- La2Mg17 (R-3m, no. 166): DFT-r2SCAN ρ 2.44 g cm⁻³, energy above the lowest-energy combination of other phases -7 meV per atom, cohesive energy Ec 2.04 eV atom⁻¹, electronic density of states at the Fermi level N(EF) 0.41 per eV per atom
- KBaNiO3 (P2_1/m, no. 11): r²SCAN+U ρ 4.36 g cm⁻³, energy above the lowest-energy combination of other phases 44 meV per atom
- Zn2SiS4 (I-42m, no. 121): r²SCAN+rVV10 ρ 3.35 g cm⁻³, energy above the lowest-energy combination of other phases -1 meV per atom, cohesive energy Ec 3.81 eV atom⁻¹
- YMgAg (P-62m, no. 189): DFT-PBE ρ 5.15 g cm⁻³, energy above the lowest-energy combination of other phases -43 meV per atom, cohesive energy Ec 3.04 eV atom⁻¹, electronic density of states at the Fermi level N(EF) 0.85 per eV per atom